Calculated properties

With r²SCAN, we obtain for MgZnO2 (Pmc21) with Nb on 6.25% of the Zn sites (1.3×10²¹ cm⁻³) (ordered alloy, periodic array of neutral dopants, at the undoped r2SCAN lattice, no spin-orbit coupling) (remark: not checked against measurements) a share of the conduction band edge on Nb of 1.7 % and a spin splitting of the conduction band edge (minority minus majority) of 0.045 eV.